First-principles data

compound	space group	theory	result	experiment
gamma-MnO2	C2/m	r²SCAN+U	ΔH_f -1.8 eV atom⁻¹	MnO2 (pyrolusite, P42/mnm): formation enthalpy = -520.9 kJ/mol (298 K)
Sc3As2Se	Immm	DFT (PBEsol)	bulk elastic modulus 92 GPa	-
(112) Y2MgGeO6 surface	P21/c	r2SCAN meta-GGA	ionization potential 6.7 eV	-
Ra4Nb6O13	I4mm	r2SCAN meta-GGA	mean atomic volume 15 Å^3/atom	-